First-principles data

Crystal & Symmetry & Method & Elastic constant C$_{44}$ [GPa] & Poisson's ratio (Voigt–Reuss–Hill average) & Longitudinal wave speed c$_L$ in a polycrystal [km/s] & Transverse elastic wave velocity in the polycrystal [km/s] & θ$_D$^el [K] \\
\hline
CsLaSn$_2$O$_6$ & P4/mmm, No. 123 & SevenNet-0 (machine-learned potential) & 74.97 & 0.265 & 5.862 & 3.316 & 451.9 \\
Sc2RuNi & P4/mmm & PET-OMat-S (machine-learned potential) & 43.53 & 0.308 & 5.413 & 2.849 & 374.7 \\